Simulation summary

monoclinic hafnium dioxide, pair made of a sulfur substitutional on oxygen and a lutetium substitutional on hafnium, charge 0, spin 1/2, on the O site with 3 Hf at a mean 2.08 Å, about C1 symmetry, nucleus: O with 3 Hf at 2.12 to 2.24 Å and 1 Lu at 2.29 Å, 2.89 Å from the atom with the most spin; r²SCAN on HSE06 geometries (remark: this charge is never the stable one); quadrupole coupling eQVzz/h of ¹⁷O 0.34 MHz; net spin on the atom (in its Voronoi cell) 0.045 electrons